Calculations on intermetallic HfTiMoZn in F-43m with PBEsol yield a lowest optical phonon at the zone centre (negative if imaginary) of 158.6 cm⁻¹, an electron-phonon coupling constant λ of 0.779 and an electrons' mean free path at 300 K of 2.334 nm.
Calculations on GaIn4As5 (gallium indium arsenide) in Cm with PET-MAD-S 1.6 (machine-learned potential) yield a lowest optical phonon at the zone centre (negative if imaginary) of 51.05 cm⁻¹.
With MACE-MPA-0 (machine-learned potential), we obtain for intermetallic LaNb2Al4 in I4/mmm a lowest optical phonon at the zone centre (negative if imaginary) of 84.22 cm⁻¹.
With vdW-DF-cx, we obtain for intermetallic CaAu2In in P4/mmm a lowest optical phonon at the zone centre (negative if imaginary) of 45.34 cm⁻¹.